compound  symmetry  case  method  remark  result
Zn3Se2Te  No. 156  neutral tellurium self-interstitial (Te_i), 48-atom cell  r2SCAN+D3(BJ)  -  computed width of the largest electronic gap close to E_F 0.631 eV; computed energy separation between the highest filled and lowest empty states 0.631 eV
MgZr2Pt2  No. 127  neutral antisite platinum on the zirconium sublattice (PtZr), 30-atom cell  r2SCAN+SOC  -  DOS within ~0.4 eV of E_F 0.611 states/eV per atom
TaIrSi  P21/m  Ga substituting for Si (next to 5 Ir and 4 Ta), 1 in 12  HSE06  -  DOS within ~0.4 eV of E_F 0.277 states/eV per atom
La2GeI2  No. 164  isolated sheet, 2 layers  HSE06+D3(BJ)  -  electron affinity (EA) 4.46 eV
Zr3MoC2N2  Cm  (010) surface, 6.4 Å film  r²SCAN  -  DOS within ~0.2 eV of E_F 0.391 states/eV per atom
(1 0 0) ZrNbSb surface  No. 62  3.7 Å film  MACE-MPA-0 (machine-learned potential)  -  surface energy 1.72 J/m2
(0 1 0) NbW surface  No. 38  9.6 Å film  HSE06  -  computed bandgap 0.00 eV
(11-20) ZnMoF6 surface  No. 148  13.0 Å film  r2SCAN+rVV10  -  surface energy 0.75 J/m2
orthorhombic MnAl6  -  chromium dopant on a manganese site (CrMn), 1 in 4  PBEsol+DMFT  -  largest lasting magnetic moment of any d shell in the paramagnetic regime 0.361 μB; largest instantaneous d-shell moment m_inst 1.955 μB
Hf2V3Pt  No. 166  zinc dopant on a platinum site (Zn_Pt), 1 in 4  TM  doubtful: it includes the strain energy of another functional's geometry  substitution energy 2.28 eV
Sr2GeAsSb  No. 2  -  r²SCAN  -  formation energy -0.90 eV per atom
Sr3Mg3CdLa  I4mm  -  PET-MAD-S 1.6 (machine-learned potential)  -  V/N 34.5 Å³/atom